DFT results

Q: What does LAK ΔSCF on r²SCAN geometries give for an In atom (with a share of the trapped electrons; neighbours O at 2.10, 2.12, 2.18 and 2.34 Å; nearest metal In at 2.93 Å; 1.58 Å from the defect) at an O vacancy holding one H (charge -1; as H on metal; the missing O was bonded to 2 In, 1 Ga and 1 Zn; nearest metals In at 1.6 Å, In at 2.0 Å, Zn at 2.2 Å, Ga at 3.3 Å and Ga at 3.4 Å) in amorphous InGaZnO4 (remark: not checked against measurements; a learned potential made the glass; metals trap two of the electrons, and in HSE06 such forms are almost never as stable as charge +1; without the cell's charged background, about 0.2 eV higher per unit of positive charge)?
A: The core-level In 3d binding-energy shift (relative to its element's mean in the defect-free film) is -0.49 eV.

Task: estimate the LAK ΔSCF on r²SCAN geometries result for an In atom (with a share of the trapped electrons; neighbours O at 2.17, 2.22, 2.26 and 2.49 Å; nearest metal Zn at 3.07 Å; 3.99 Å from the defect) at interstitial H (charge -1; as a hydroxyl; nearest metals Zn at 2.2 Å, In at 2.4 Å, Zn at 2.5 Å, In at 2.6 Å and Zn at 2.6 Å) in amorphous indium zinc oxide with an atomic In:Zn ratio of 1:3 (remark: not checked against measurements; a learned potential made the glass; it may ionize in a larger cell; metals trap two of the electrons, and in HSE06 such forms are almost never as stable as charge +1; includes a lasting rearrangement of the glass; without the cell's charged background, about 0.2 eV higher per unit of positive charge).
Answer: core-level In 3d binding-energy shift (relative to its element's mean in the defect-free film) -0.69 eV

Q: What does HSE06 ΔSCF give for an In atom (bonded to 4 O at 2.14 to 2.29 Å and 1 Zn at 2.60 Å; 2.2 Å from the defect's centre; 4.6 Å into the amorphous In3GaZn2O8 from the interface) at an O vacancy (charge 0; 2.8 Å into the amorphous In3GaZn2O8 from the interface) in a stack of amorphous Al2O3 film on amorphous In3GaZn2O8 (remark: atoms' shifts narrowly missed their lab check; one small model of the interface; includes a wider rearrangement of the stack)?
A: The core-level In 3d binding-energy shift (relative to the same atom without the defect) is -0.95 eV.

Task: estimate the LAK ΔSCF on r²SCAN geometries result for an In atom (with a share of the trapped electrons; neighbours O at 2.17, 2.18, 2.24, 2.34 and 2.48 Å; nearest metal In at 2.77 Å; 2.74 Å from the defect) at interstitial H (charge -1; as a hydroxyl; nearest metals Ga at 2.4 Å, Ga at 2.7 Å, In at 2.7 Å, Ga at 2.9 Å and Ga at 3.6 Å) in amorphous indium gallium oxide with an atomic In:Ga ratio of 1:5 (remark: not checked against measurements; a learned potential made the glass; metals trap two of the electrons, and in HSE06 such forms are almost never as stable as charge +1; includes a lasting rearrangement of the glass; without the cell's charged background, about 0.2 eV higher per unit of positive charge).
Answer: core-level In 3d binding-energy shift (relative to its element's mean in the defect-free film) -0.19 eV

Q: What does r²SCAN ΔSCF give for an In atom (with a share of the trapped electrons; neighbours O at 2.05, 2.10, 2.24 and 2.38 Å; nearest metal In at 2.89 Å; 2.71 Å from the defect) at interstitial H (charge -1; as a hydroxyl; nearest metals In at 2.7 Å, In at 2.7 Å, In at 2.8 Å, In at 3.0 Å and In at 3.1 Å) in amorphous In2O3 (remark: not checked against measurements; a learned potential made the glass; it may ionize in a larger cell; metals trap two of the electrons, and in HSE06 such forms are almost never as stable as charge +1; without the cell's charged background, about 0.2 eV higher per unit of positive charge)?
A: The core-level In 3d binding-energy shift (relative to its element's mean in the defect-free film) is -0.30 eV.

Q: What does HSE06 ΔSCF on r²SCAN geometries give for an In atom (neighbours O at 2.09, 2.22, 2.24, 2.30 and 2.45 Å; H at 1.79 Å; nearest metal In at 3.11 Å; 1.79 Å from the defect) at an O vacancy holding two H (charge 0; as two H on metals; the missing O was bonded to 3 In and 1 Zn; nearest metals In at 2.0 Å, In at 2.5 Å, Zn at 2.5 Å, In at 2.7 Å and In at 2.8 Å) in amorphous multicomponent oxide with In, Ga and Zn cations in a mole ratio of 5:1:3 (remark: not checked against measurements; a learned potential made the glass; includes a lasting rearrangement of the glass)?
A: The core-level In 3d binding-energy shift (relative to its element's mean in the defect-free film) is 0.03 eV.

Task: estimate the HSE06 ΔSCF on r²SCAN geometries result for an In atom (with a share of the trapped electrons; neighbours O at 2.12, 2.17, 2.19, 2.36 and 2.41 Å; nearest metal In at 3.04 Å; 3.37 Å from the defect) at interstitial H (charge -1; as a hydroxyl; nearest metals In at 2.5 Å, In at 2.6 Å, In at 2.7 Å, Zn at 2.8 Å and In at 2.8 Å) in amorphous multicomponent oxide with In, Ga and Zn cations in a mole ratio of 3:1:1 (remark: not checked against measurements; a learned potential made the glass; metals trap two of the electrons, and in HSE06 such forms are almost never as stable as charge +1; includes a lasting rearrangement of the glass; without the cell's charged background, about 0.2 eV higher per unit of positive charge).
Answer: core-level In 3d binding-energy shift (relative to its element's mean in the defect-free film) -0.05 eV

Q: What does r²SCAN ΔSCF give for an In atom (with a share of the trapped electrons; neighbours O at 2.09, 2.15, 2.38 and 2.54 Å; nearest metal Zn at 2.61 Å; 3.06 Å from the defect) at interstitial H (charge -1; as a hydroxyl; nearest metals In at 2.7 Å, In at 2.7 Å, In at 2.9 Å, In at 3.1 Å and Zn at 3.1 Å) in amorphous indium zinc oxide with an atomic In:Zn ratio of 1:1 (remark: not checked against measurements; a learned potential made the glass; it may ionize in a larger cell; metals trap two of the electrons, and in HSE06 such forms are almost never as stable as charge +1; includes a lasting rearrangement of the glass; without the cell's charged background, about 0.2 eV higher per unit of positive charge)?
A: The core-level In 3d binding-energy shift (relative to its element's mean in the defect-free film) is -0.39 eV.

Task: estimate the LAK ΔSCF on r²SCAN geometries result for an In atom (neighbours O at 2.05, 2.06, 2.09, 2.21 and 2.31 Å; nearest metal Zn at 3.14 Å) in amorphous multicomponent oxide with In, Ga and Zn cations in a mole ratio of 3:1:2 (defect-free, quenched sample 5) (remark: not checked against measurements; a learned potential made the glass).
Answer: core-level In 3d binding-energy shift (relative to its element's mean in the defect-free film) -0.15 eV

Q: What does r²SCAN ΔSCF give for an In atom (neighbours O at 2.05, 2.11, 2.15, 2.17 and 2.21 Å; nearest metal Zn at 2.99 Å; 2.37 Å from the defect) at an O vacancy (charge +2; the missing O was bonded to 3 In and 2 Zn; nearest metals Zn at 2.2 Å, In at 2.4 Å, In at 2.4 Å, Zn at 2.4 Å and In at 2.6 Å) in amorphous indium zinc oxide with an atomic In:Zn ratio of 1:2 (remark: not checked against measurements; a learned potential made the glass; without the cell's charged background, about 0.2 eV higher per unit of positive charge)?
A: The core-level In 3d binding-energy shift (relative to its element's mean in the defect-free film) is 0.21 eV.

Q: What does LAK ΔSCF on r²SCAN geometries give for an In atom (neighbours O at 2.09, 2.14, 2.14, 2.18 and 2.24 Å; nearest metal In at 3.05 Å; 2.13 Å from the defect) at an O vacancy (charge +2; the missing O was bonded to 2 In and 1 Ga; nearest metals In at 2.1 Å, Ga at 2.5 Å, In at 2.6 Å, In at 3.2 Å and In at 3.3 Å) in amorphous In-Ga oxide (In:Ga = 1:1) (remark: not checked against measurements; a learned potential made the glass; includes a lasting rearrangement of the glass; without the cell's charged background, about 0.2 eV higher per unit of positive charge)?
A: The core-level In 3d binding-energy shift (relative to its element's mean in the defect-free film) is 0.48 eV.

Task: estimate the LAK ΔSCF on r²SCAN geometries result for an In atom (with a share of the trapped electrons; neighbours O at 2.14, 2.15, 2.20 and 2.22 Å; nearest metal In at 3.02 Å; 1.61 Å from the defect) at an O vacancy (charge 0; the missing O was bonded to 4 In; nearest metals In at 1.6 Å, In at 2.0 Å, In at 2.2 Å, In at 2.6 Å and Ga at 3.7 Å) in amorphous multicomponent oxide with In, Ga and Zn cations in a mole ratio of 4:1:1 (remark: not checked against measurements; a learned potential made the glass; it may ionize in a larger cell).
Answer: core-level In 3d binding-energy shift (relative to its element's mean in the defect-free film) -0.51 eV

Task: estimate the r²SCAN ΔSCF result for an In atom (with a share of the trapped electrons; neighbours O at 2.16, 2.27, 2.35 and 2.45 Å; nearest metal In at 2.91 Å; 2.9 Å from the defect) at interstitial H (charge -1; as a hydroxyl; nearest metals Zn at 2.4 Å, Ga at 2.9 Å, In at 2.9 Å, In at 2.9 Å and In at 3.0 Å) in amorphous In-Ga-Zn oxide (In:Ga:Zn = 2:1:1) (remark: not checked against measurements; a learned potential made the glass; it may ionize in a larger cell; metals trap two of the electrons, and in HSE06 such forms are almost never as stable as charge +1; without the cell's charged background, about 0.2 eV higher per unit of positive charge).
Answer: core-level In 3d binding-energy shift (relative to its element's mean in the defect-free film) -0.31 eV

Q: What does LAK ΔSCF on r²SCAN geometries give for an In atom (with a share of the trapped electrons; neighbours O at 2.12, 2.14, 2.22, 2.31 and 2.52 Å; nearest metal Ga at 2.60 Å; 4.31 Å from the defect) at interstitial H (charge -1; as a hydroxyl; nearest metals Ga at 2.4 Å, In at 2.5 Å, Ga at 2.8 Å, Ga at 2.9 Å and In at 3.0 Å) in amorphous multicomponent oxide with In, Ga and Zn cations in a mole ratio of 1:2:1 (remark: not checked against measurements; a learned potential made the glass; it may ionize in a larger cell; metals trap two of the electrons, and in HSE06 such forms are almost never as stable as charge +1; includes a lasting rearrangement of the glass; without the cell's charged background, about 0.2 eV higher per unit of positive charge)?
A: The core-level In 3d binding-energy shift (relative to its element's mean in the defect-free film) is -0.93 eV.

Q: What does r²SCAN ΔSCF give for an In atom (with a share of the trapped electrons; neighbours O at 2.06, 2.15, 2.30 and 2.40 Å; H at 1.75 Å; nearest metal Ga at 3.24 Å; 1.75 Å from the defect) at an O vacancy holding one H (charge -1; as H on metal; the missing O was bonded to 3 In; nearest metals Ga at 1.6 Å, In at 2.1 Å, In at 2.1 Å, In at 2.2 Å and In at 3.9 Å) in amorphous multicomponent oxide with In, Ga and Zn cations in a mole ratio of 10:1:1 (remark: not checked against measurements; a learned potential made the glass; it may ionize in a larger cell; metals trap two of the electrons, and in HSE06 such forms are almost never as stable as charge +1; without the cell's charged background, about 0.2 eV higher per unit of positive charge)?
A: The core-level In 3d binding-energy shift (relative to its element's mean in the defect-free film) is -0.03 eV.

Q: What does r²SCAN ΔSCF give for an In atom (with a share of the trapped electrons; neighbours O at 2.12, 2.12 and 2.20 Å; nearest metal In at 2.79 Å; 2.3 Å from the defect) at an O vacancy holding one H (charge -1; as H on metal; the missing O was bonded to 2 In and 2 Zn; nearest metals Zn at 2.0 Å, Zn at 2.1 Å, In at 2.1 Å, In at 2.3 Å and In at 3.7 Å) in amorphous multicomponent oxide with In, Ga and Zn cations in a mole ratio of 5:1:6 (remark: not checked against measurements; a learned potential made the glass; metals trap two of the electrons, and in HSE06 such forms are almost never as stable as charge +1; includes a lasting rearrangement of the glass; without the cell's charged background, about 0.2 eV higher per unit of positive charge)?
A: The core-level In 3d binding-energy shift (relative to its element's mean in the defect-free film) is -0.06 eV.

Task: estimate the LAK ΔSCF on r²SCAN geometries result for an In atom (with a share of the trapped electrons; neighbours O at 2.07, 2.08, 2.11 and 2.19 Å; nearest metal In at 3.15 Å; 3.18 Å from the defect) at interstitial H (charge -1; as a hydroxyl; nearest metals In at 2.4 Å, In at 2.7 Å, In at 2.7 Å, In at 2.8 Å and In at 3.0 Å) in amorphous In-Ga oxide (In:Ga = 1:2) (remark: not checked against measurements; a learned potential made the glass; it may ionize in a larger cell; metals trap two of the electrons, and in HSE06 such forms are almost never as stable as charge +1; includes a lasting rearrangement of the glass; without the cell's charged background, about 0.2 eV higher per unit of positive charge).
Answer: core-level In 3d binding-energy shift (relative to its element's mean in the defect-free film) -0.28 eV